{"formula": "Mg2GeO4", "sg": "P-3m1, #164", "expt.": "Mg2GeO4 (spinel, Fd-3m): shear modulus 110 GPa (single crystal, 298 K)", "xc": "PBEsol", "direction-averaged hole mass mh (harmonic mean) [m_0]": 5.399, "G_VRH [GPa]": 62.77, "modulus of elasticity (Hill average) [GPa]": 158.9, "elastic stiffness coefficient c11 [GPa]": 170.5, "elastic stiffness coefficient c12 [GPa]": 71.90}
{"formula": "cubic MnZrF6", "case": "+1% biaxial strain in the (001) plane, other dimensions held", "xc": "PBEsol+U", "magnetic moment per atom [μ_B/atom]": 0.62}
{"formula": "GaBPSb", "sg": "I212121, #24", "xc": "MACE-MPA-0 (machine-learned potential)", "E_f [eV per atom]": 0.03}
{"formula": "TiTa3Nb2N6", "sg": "R32", "xc": "PET-OMat-S (machine-learned potential)", "elastic stiffness coefficient c44 [GPa]": 157.5, "polycrystalline Poisson's ratio ν (Hill average)": 0.279, "speed of sound (longitudinal, polycrystalline) [km/s]": 6.975, "transverse wave speed cT in a polycrystalline solid [km/s]": 3.865, "Debye temperature from elastic constants [K]": 582.8}
{"formula": "W2IrRh", "sg": "P4/mmm", "xc": "r2SCAN", "E_f [eV per atom]": -0.22}
{"formula": "ordered Sn0.4375Ge0.5625", "sg": "P3m1, #156", "xc": "HISS+SOC", "volume [Å3/atom]": 27.5}
{"formula": "TiRh2Ge (titanium rhodium germanide)", "sg": "I4/mmm, #139", "xc": "PBEsol", "remark": "doubtful: it relaxed to a cell whose proportions differ from the given one's by over 8%", "density of states within about 0.4 eV of the Fermi energy [states/eV per atom]": 0.511, "highest Γ-point phonon frequency of the simulation cell [cm^-1]": 310.6}
{"formula": "Cd-Ga compound CdGa", "sg": "P-6m2, #187", "xc": "r2SCAN", "calculated density [g/cm³]": 7.287, "avg. NN distance rNN [Å]": 2.914, "lattice parameter along the a axis [Å]": 2.914, "c lattice constant [Å]": 5.644, "average distance from the Cd site to its 12 nearest neighbors [Å]": 3.100}
{"formula": "VSeBr", "sg": "P21/m, #11", "case": "at 2 GPa", "xc": "rVV10", "remark": "doubtful: it relaxed to a cell whose proportions differ from the given one's by over 8%", "volume [Å3/atom]": 20.9}
{"formula": "NaCuS", "sg": "P63/mmc", "xc": "LDA", "direction-averaged hole mass mh (harmonic mean) [m_0]": 0.201, "G_VRH [GPa]": 30.08, "modulus of elasticity (Hill average) [GPa]": 76.94, "elastic stiffness coefficient c11 [GPa]": 166.1, "elastic stiffness coefficient c12 [GPa]": 80.00}
{"formula": "Fe-Co compound Fe2Co", "sg": "P-3m1, #164", "xc": "SevenNet-l3i5 (machine-learned potential)", "lowest zone-centre optic mode frequency (negative when imaginary) [cm^-1]": 74.40}
{"formula": "Mg2PdO4 (magnesium palladium oxide)", "sg": "Cmmm, #65", "xc": "r2SCAN", "calculated minimum direct band gap [eV]": 1.987}